Calculated properties

HSE06 on r2SCAN geometries run on amorphous indium-zinc oxide (1:2 In:Zn), interstitial H (charge 0; as H on metal; nearest metals Zn at 1.7 Å, In at 2.1 Å, In at 2.5 Å, Zn at 2.9 Å and Zn at 3.0 Å) (remark: not checked against measurements; a learned potential made the glass; the structure isn't a minimum in HSE06; this form is never the stable one in HSE06) finished: overall ESR hyperfine broadening from In, Ga and H nuclei (standard deviation σ) = 25.2 mT, square root of the second central moment of the full EPR spectrum due to In, Ga and H hyperfine interactions without the nucleus contributing most = 16.7 mT, normalized participation ratio of the spin density (~160-atom cell) = 0.044
B2GP-PLYP-D3(BJ)//ωB97X-D3(BJ) run on gaseous ZnEt2(OH2), name: aquadiethylzinc (remark: not checked against measurements; the ion is at best metastable) finished: VDE of the anion (dissociated into weakly bound fragments) = 0.58 eV
r2SCAN+rVV10 run on (100) silicon with a 2×1 dimer reconstruction and every dimer atom singly F-terminated, etch step (*Si)2(*SiF)SiF + H2O(g) → (*Si)2SiF(OH) + *SiHF (H2O breaking the Si-Si dimer bond), 1.18 nm² cell finished: ΔZPE‡ (relative to the adsorbed state) = -0.03 eV, ZPE(TS) − ZPE(separated reactants) = 0.04 eV, ZPE correction to the reactant adsorption energy = 0.06 eV, ZPE correction to the reaction energy (separated reactants → product) = 0.02 eV
r2SCAN + one-dimensional multiphonon theory with HSE06 coupling run on beta-trisilicon tetranitride, P_N, on the N site with 3 Si neighbours at a mean 1.74 Å, net spin 1 μB at charge -1 and 0 μB at charge -2, in a metastable form at charge -2 (remark: one charge is never the lowest (negative U); from an extrapolated curve; other routes probably dominate; such values missed their lab check badly, and real capture can be far faster) finished: direct multiphonon hole capture cross-section at 300 K, charge state -2 = 8.7e-23 cm²